DFT results

r2SCAN+rVV10 predicts that a top Al atom (originally bonded to 3 O) carrying 1 acnac (the surface has 1 H on its O atoms; acnac = 4-iminopent-2-en-2-olate) on bare α-Al2O3(0001) (1.37 nm² cell) has an outward displacement of the Al atom of 0.41 Å.